DFT results

| Compound | Space group | Functional | Result |
|---|---|---|---|
| YInTeO₆ | P312, trigonal | r²SCAN | electron eff. mass (ab plane) 0.42 mₑ; electron effective mass m_e* along the c direction 0.47 mₑ |
| chromium vanadium oxide CrVO₄ | C2/m, monoclinic | r2SCAN+U | electron effective mass along b 1.1 mₑ; conduction-band effective mass at 26° from [101] 5.2 mₑ; conduction-band effective mass at 9° from [101̄] 34 mₑ |
| CaSe₂O₅ | C2/c, monoclinic | r²SCAN | conduction-band effective mass at 7° from [101̄] 1.7 mₑ; electron effective mass along b 3.8 mₑ; conduction-band effective mass at 11° from [101] 9.8 mₑ |
| CrVO₂Br₂ | Pmm2, orthorhombic | r2SCAN+U+rVV10 | electron m* (∥ a) 2.1 mₑ; electron effective mass along b 6.1 mₑ; electron effective mass m_e* along the c direction 18 mₑ |
| calcium promethium uranium nitride Ca₃Pm₂UN₆ | C2/m, monoclinic | r²SCAN | electron effective mass at 7° from the normal to the ab plane 2.6 mₑ; electron effective mass along b 3.1 mₑ; effective electron mass at 7° to the a direction 4.6 mₑ |
| K3AuH2 | P21/m | r2SCAN+rVV10 | electron effective mass along b 0.62 mₑ; conduction-band effective mass at 26° from [101] 0.64 mₑ; conduction-band effective mass at 4° from [101̄] 0.82 mₑ |
| ordered Sr₀.₅Ca₀.₅TiO₃ | Cmcm, orthorhombic | r²SCAN | electron effective mass m_e* along the c direction 0.56 mₑ; electron effective mass along b 0.60 mₑ; electron m* (∥ a) 2.4 mₑ |
| Al3O4F | Cc | r²SCAN | electron effective mass along a direction 10° from [001] 0.45 mₑ; conduction-band effective mass normal to that direction 0.41 mₑ |
| MnGeS₄ | C2/m, monoclinic | r2SCAN+rVV10 | electron effective mass m_e* along the c direction 0.47 mₑ; electron effective mass along b 0.64 mₑ; electron effective mass perpendicular to the bc plane 6.1 mₑ |
| lanthanum copper oxide La₂Cu₂O₅ | Pbam, orthorhombic | r²SCAN | electron m* (∥ a) 1.1 mₑ; electron effective mass m_e* along the c direction 1.8 mₑ; electron effective mass along b 3.1 mₑ |
| CaSbO2I | P21/m | r²SCAN | electron effective mass along b 0.58 mₑ; conduction-band effective mass at 13° from [101̄] 0.67 mₑ; conduction-band effective mass at 10° from [101] 4.4 mₑ |
| barium lanthanum selenide BaLa₂Se₄ | Cmcm, orthorhombic | r2SCAN+rVV10 | electron m* (∥ a) 0.37 mₑ; electron effective mass along b 0.74 mₑ; electron effective mass m_e* along the c direction 1.4 mₑ |
| Ga3O3(PO4) | R3m | r²SCAN | electron eff. mass (ab plane) 0.37 mₑ; electron effective mass m_e* along the c direction 0.34 mₑ |
| C₂H₆CuISe | P2₁/c, monoclinic | r2SCAN+rVV10 | effective electron mass at 15° to the a direction 0.54 mₑ; electron effective mass along b 1.1 mₑ; electron effective mass at 15° from the normal to the ab plane 3.1 mₑ |
| ordered CsI₀.₂₅Cl₀.₇₅ | Cmmm, orthorhombic | r2SCAN+rVV10 | electron m* (∥ a) 0.40 mₑ; electron effective mass along b 0.40 mₑ; electron effective mass m_e* along the c direction 0.41 mₑ |
| thallium scandium uranium sulfide Tl₃Sc₂US₆ | C2/m, monoclinic | r²SCAN | electron effective mass at 19° from the normal to the bc plane 1.0 mₑ; electron effective mass along a direction 19° from [001] 1.1 mₑ; electron effective mass along b 1.6 mₑ |
| Sn3WO6 | C2/c | r2SCAN+rVV10 | electron effective mass along a direction 17° from [001] 1.2 mₑ; electron effective mass along b 1.6 mₑ; electron effective mass at 17° from the normal to the bc plane 2.0 mₑ |
| lutetium ruthenium oxide Lu₃RuO₇ | Amm2, orthorhombic | r²SCAN | electron m* (∥ a) 2.2 mₑ; electron effective mass along b 6.1 mₑ; electron effective mass m_e* along the c direction 9.6 mₑ |
| Rb2EuI4 | Pbam | r2SCAN+rVV10 | electron effective mass m_e* along the c direction 0.30 mₑ; electron m* (∥ a) 0.87 mₑ; electron effective mass along b 0.91 mₑ |
| SrTe₂O₆ | P312, trigonal | r²SCAN | electron eff. mass (ab plane) 1.0 mₑ; electron effective mass m_e* along the c direction 4.1 mₑ |
| potassium silver beryllium fluoride KAg₂Be₂F₇ | R32, rhombohedral | r²SCAN | electron eff. mass (ab plane) 0.75 mₑ; electron effective mass m_e* along the c direction 1.7 mₑ |
| barium iridium tantalum oxide Ba₄Ir₃TaO₁₂ | R3̄m, rhombohedral | r²SCAN | electron eff. mass (ab plane) 1.7 mₑ; electron effective mass m_e* along the c direction 0.44 mₑ |
| C₁₆H₁₂ClNOS | P1̄, triclinic | r2SCAN+rVV10 | electron effective mass along [101] 3.3 mₑ; conduction-band effective mass at 14° from [11̄1̄] 22 mₑ; conduction-band effective mass at 16° to the b direction 39 mₑ |
| C₈F₈ | I4₁/a, tetragonal | r2SCAN+rVV10 | electron eff. mass (ab plane) 26 mₑ; electron effective mass m_e* along the c direction 30 mₑ |